Simulation summary

We ran DFT-r2SCAN on PtSi3P2 [P1] and found that its ⟨ħω_LO⟩ is 41 meV.
When Ba3Bi2O6 (barium bismuth oxide) [I4/mmm] is calculated with DFT-r2SCAN, the ⟨ħω_LO⟩ is 50 meV.
When Sr2TaN3 (strontium tantalum nitride) [Cmc2_1] is calculated with DFT-r2SCAN, the ⟨ħω_LO⟩ is 55 meV.
When BiTiNbO6 (bismuth titanium niobium oxide) [P1] is calculated with DFT-r2SCAN, the ⟨ħω_LO⟩ is 71 meV.
When layered LiRhO2 [R-3m] is calculated with DFT-r2SCAN, the ⟨ħω_LO⟩ is 57 meV.
We ran DFT-r2SCAN on CdAl4As4S [R3m] and found that its ⟨ħω_LO⟩ is 41 meV.
We ran r²SCAN+rVV10 and r²SCAN on Sr2Sb2O2Te3 [C2/m] and found that its ⟨ħω_LO⟩ is 19 meV.
When LiBO2 (lithium metaborate) [I-42d] is calculated with DFT-r2SCAN, the ⟨ħω_LO⟩ is 118 meV.
When Zn5TeSe4 [I-4m2] is calculated with DFT-r2SCAN, the ⟨ħω_LO⟩ is 30 meV.
We ran r²SCAN+rVV10 and r²SCAN on NaBaBi [P-62m] and found that its ⟨ħω_LO⟩ is 14 meV.
We ran r²SCAN+rVV10 and r²SCAN on Cs2SiP2 [Ibam] and found that its ⟨ħω_LO⟩ is 22 meV.
We ran DFT-r2SCAN on weberite-type cadmium pyroantimonate and found that its ⟨ħω_LO⟩ is 49 meV.
When AgInGeSe4 [I-4] is calculated with r²SCAN+rVV10 and r²SCAN, the ⟨ħω_LO⟩ is 20 meV.
When BaSn2Te3 (barium tin telluride) [P-3m1] is calculated with r²SCAN+rVV10 and r²SCAN, the ⟨ħω_LO⟩ is 14 meV.
When CdIn4P4Se [R3m] is calculated with r²SCAN+rVV10 and r²SCAN, the ⟨ħω_LO⟩ is 37 meV.
We ran r²SCAN+rVV10 and r²SCAN on molybdic oxide-II [P2_1/m] and found that its ⟨ħω_LO⟩ is 83 meV.
When half-Heusler HfRhBi is calculated with DFT-r2SCAN, the ⟨ħω_LO⟩ is 26 meV.
When Ba4As2S [I-42d] is calculated with r²SCAN+rVV10 and r²SCAN, the ⟨ħω_LO⟩ is 22 meV.
When BaLaAgTe3 (barium lanthanum silver telluride) [P2_1/m] is calculated with r²SCAN+rVV10 and r²SCAN, the ⟨ħω_LO⟩ is 18 meV.
When ZnAlAsSe [R3m] is calculated with DFT-r2SCAN, the ⟨ħω_LO⟩ is 36 meV.
When BaCdO2 (barium cadmium oxide) [Pnma] is calculated with DFT-r2SCAN, the ⟨ħω_LO⟩ is 52 meV.
We ran r²SCAN+rVV10 and r²SCAN on InTe (indium(II) telluride) [R-3m] and found that its ⟨ħω_LO⟩ is 20 meV.
We ran DFT-r2SCAN on Sr2IrNbO6 (strontium iridium niobium oxide) [C2/m] and found that its ⟨ħω_LO⟩ is 61 meV.
When BaSrMgSbP [Cmc2_1] is calculated with r²SCAN+rVV10 and r²SCAN, the ⟨ħω_LO⟩ is 25 meV.